Q: What does DFT-r2SCAN give for the (001) surface of Sc2ZnN (Cmcm) (13.3 Å film)?
A: The nearest-neighbor distance averaged over all atoms is 2.299 Å, the slab thickness d between the centres of the outermost atoms is 11.16 Å and the shortest interatomic contact is 2.160 Å.

Q: What does DFT-r2SCAN give for a (001)-oriented Pt3Ge2Si2 surface (C2/m) (5.0 Å film)?
A: The nearest-neighbor distance averaged over all atoms is 2.448 Å, the slab thickness d between the centres of the outermost atoms is 3.208 Å and the shortest interatomic contact is 2.384 Å.

Task: estimate the DFT-HSE06 result for a (11-20)-oriented MgCd3STe3 surface (P3m1) (8.9 Å film).
Answer: nearest-neighbor distance averaged over all atoms 2.652 Å, slab thickness d between the centres of the outermost atoms 7.519 Å and shortest interatomic contact 2.387 Å

Task: estimate the DFT-HSE06 result for a (100)-oriented γ-TeO2 surface (4.3 Å film).
Answer: nearest-neighbor distance averaged over all atoms 1.877 Å, slab thickness d between the centres of the outermost atoms 2.683 Å and shortest interatomic contact 1.874 Å